Simulation summary

PBE run on InGaAlN₃ (P3m1, No. 156) (remark: doubtful) finished: orientationally averaged effective hole mass (harmonic average) = 0.364 mₑ
PBEsol run on TaSSe (P6̄m2, No. 187), at the lattice parameters of ReSSe finished: electronic DOS in a window of about ±0.2 eV centered on the Fermi energy = 0.966 states/eV per atom
PBE+D3 run on Cu₂In₂S₃Se (C2, No. 5), -1% (001) biaxial strain finished: E(ε) − E(0) = 1.414 meV atom⁻¹, average in-plane normal stress (+ tensile, − compressive) = -0.922 GPa
optB88-vdW run on Ruddlesden-Popper Sr2HfO4 (I4/mmm) finished: volume per atom = 15.3 Å³ per atom
vdW-DF-cx run on Mg₂CdSn₂S₅ (I4/mmm, No. 139) finished: electronic DOS in a window of about ±0.2 eV centered on the Fermi energy = 0.139 states/eV per atom
MACE-MPA-0 (machine-learned potential) run on Fe₁₄CoNi (Cmmm, No. 65) (remark: without LO-TO splitting) finished: ω_max(Γ) = 265 1/cm
RPBE run on Hf₃ZrTi₂N₆ (Pm, No. 6), +1.5% biaxial strain parallel to (001), zero out-of-plane strain finished: electronic DOS in a window of about ±0.4 eV centered on the Fermi energy = 0.381 states/eV per atom
PBE+D3(BJ) run on GaAl3AsSb3 (Cm), +2% biaxial strain in the (100) plane, other dimensions held (remark: doubtful: the gap is so narrow that the bands may be inverted) finished: conduction-band effective mass = 0.04 mₑ